DFT results

CsLiCe2S4 in Cmcm by r²SCAN+rVV10 → energy of formation -2.12 eV per atom
tetragonal VK3O4 in I-42m by DFT (r2SCAN) → nearest neighbours (V–O) 1.72 Å, nearest neighbours (K–O) 2.60 Å
orthorhombic HfNi2Ge in Cmcm by DFT (r2SCAN) (remark: metallic, and in good metals electrons carry most of the heat) → bulk over shear modulus 2.49, longitudinal sound speed 5.03 km/s, transverse sound speed 2.57 km/s, mean sound speed 2.88 km/s, Debye temperature 356 K, minimum lattice thermal conductivity 0.97 W/(m K)
cubic FeSrNaH6 in F-43m by hybrid DFT (HSE06) → theoretical least direct gap 3.37 eV
orthorhombic Ga5Ir2Ca in Immm by DFT (r2SCAN) → interband ε2 (3 eV) 11, interband ε2 (5 eV) 8.9
rhombohedral TiIn2NiO6 in R3 by r²SCAN+U → electron mass (in the ab plane) 0.39 m_e, electron mass (along c) 0.59 m_e
C6H6ClNO2S in Cc by r²SCAN+rVV10 shifted to the HSE06 gap → refractive index at long wavelengths 1.76, electronic permittivity 3.08, refractive index at 589 nm 1.79, birefringence at long wavelengths 0.297, birefringence at 589 nm 0.331, Abbe number 26
Eu2VO4(SO4) in I-4m2 by DFT (r2SCAN) → resistivity times mean free path along worst axis 490 ×10⁻¹⁶ Ω m²
tetragonal AgMgLaCa in P4mm by DFT (r2SCAN) → elastic constant (C11) 51.9 GPa, elastic constant (C12) 30.0 GPa, elastic constant (C13) 28.9 GPa, elastic constant (C33) 46.8 GPa, elastic constant (C44) 24.5 GPa, elastic constant (C66) 30.1 GPa
orthorhombic Ga2NbHf in Amm2 by DFT (r2SCAN) → quadrupole coupling size (Nb) 17.6 MHz, highest NQR line (Nb) 2.81 MHz
monoclinic K3VMo3O13·2H2O in C2/m by DFT (r2SCAN) → elastic constant (C46) 1.6 GPa
rhombohedral SnCuAu2 in R3m by DFT (r2SCAN) → shear modulus 7.9 GPa, Young's modulus 23.2 GPa, Poisson ratio 0.46, density 12.6 g/cm³, hydrostatic bulk modulus 101 GPa, universal anisotropy index 16
triclinic AgS2O6F2 in P-1 by r²SCAN+rVV10 → energy above hull 0.0 meV/atom, cohesive energy 3.91 eV/atom, density 3.29 g/cm³
tetragonal Ru2TmSi2 in I4/mmm by DFT (r2SCAN) → mean Bader charge (Tm) 1.75 e, mean Bader charge (Ru) -1.18 e, mean Bader charge (Si) 0.30 e
monoclinic Y2CaTe4 in P2/m by r²SCAN+rVV10 → elastic constant (C11) 78.3 GPa, elastic constant (C12) 18.6 GPa, elastic constant (C13) 24.1 GPa, elastic constant (C22) 76.2 GPa, elastic constant (C23) 20.6 GPa, elastic constant (C33) 54.0 GPa
tetragonal Zn2Au2Ba in I4/mmm by DFT (r2SCAN) → electrons per atom (filled shells, Ba 5p) 6.0, band centre from the Fermi level (filled shells, Ba 5p) -13.75 eV, electrons per atom (filled shells, Au 5d) 9.8, band centre from the Fermi level (filled shells, Au 5d) -4.75 eV, electrons per atom (filled shells, Zn 3d) 10, band centre from the Fermi level (filled shells, Zn 3d) -7.49 eV
tetragonal Pt3LaP in I4mm by DFT (r2SCAN) → unscreened plasma energy of free electrons 3.70 eV, least unscreened plasma energy over polarisations 3.59 eV, lowest plasmon 14.46 eV, plasmonic quality −ε1/ε2 at 633 nm 0.08, sunlight absorbed by an opaque piece 46 %, daylight through a 10 nm film 35 %
orthorhombic Zn2SrO3 in Immm by DFT (r2SCAN) → distance to the next valence band 0.64 eV
tetragonal Ir2MgSi2 in I4/mmm by DFT (r2SCAN) → unscreened plasma energy of free electrons 4.75 eV, least unscreened plasma energy over polarisations 4.43 eV, lowest plasmon 18.70 eV, sunlight absorbed by an opaque piece 48 %, daylight through a 10 nm film 24 %, width of hyperbolic range 0.00 eV
monoclinic Au3P11 in Cm by DFT (r2SCAN) → elastic constant (C11) 202 GPa, elastic constant (C12) 19.7 GPa, elastic constant (C13) 48.9 GPa, elastic constant (C22) 109 GPa, elastic constant (C23) 43.2 GPa, elastic constant (C33) 104 GPa
tetragonal Ba4RbP3O in I4/mcm by r²SCAN+rVV10 → quadrupole coupling size (Ba) 38.9 MHz, highest NQR line (Ba) 22.3 MHz, field gradient Vzz (O) -0.49 ×10²¹ V/m², field gradient's asymmetry (O) 0.00, quadrupole coupling size (O) 0.301 MHz, highest NQR line (O) 0.090 MHz
Na3Sc2(PO4)3 in Cc by DFT (r2SCAN) → bulk modulus 88 GPa
hexagonal Au2Cu3Sr in P6/mmm by DFT (r2SCAN) → states at Fermi level with spin-orbit coupling 0.40 per eV per atom
rhombohedral Sn2AuPd4Ca in R-3m by DFT (r2SCAN) → unscreened plasma energy of free electrons 5.47 eV, least unscreened plasma energy over polarisations 3.72 eV, lowest plasmon 11.96 eV, plasmonic quality −ε1/ε2 at 633 nm 0.16, sunlight absorbed by an opaque piece 38 %, daylight through a 10 nm film 40 %
orthorhombic InSrRb2Sb2 in Ibam by r²SCAN+rVV10 → resistivity times mean free path along worst axis 407 ×10⁻¹⁶ Ω m²
monoclinic HfAgGe2O7 in C2 by DFT (r2SCAN) → energy of formation -2.00 eV per atom
orthorhombic AgMg3La in Pnma by DFT (r2SCAN) → mean Bader charge (La) 1.00 e, mean Bader charge (Mg) 0.76 e, mean Bader charge (Ag) -3.28 e
tetragonal IrRu2Zr3 in P4/mmm by DFT (r2SCAN) → interband ε2 (3 eV) 17, interband ε2 (5 eV) 14
orthorhombic RuLa5Si2 in Pbam by DFT (r2SCAN) → electrons per atom (filled shells, Si 3p) 3.0, band centre from the Fermi level (filled shells, Si 3p) -1.57 eV
orthorhombic InAsSe3 in Cmc2_1 by r²SCAN+SOC → valence spin splitting 91 meV, conduction spin splitting 82 meV
RbSnBr2Cl in I4/mcm by r²SCAN+rVV10 → field gradient Vzz (Rb) -3.08 ×10²¹ V/m², field gradient's asymmetry (Rb) 0.00, quadrupole coupling size (Rb) 9.93 MHz, highest NQR line (Rb) 4.96 MHz, field gradient Vzz (Sn) 1.22 ×10²¹ V/m², field gradient's asymmetry (Sn) 0.00
triclinic C24H26CuO4 in P-1 by r²SCAN+rVV10 → energy of formation -0.18 eV per atom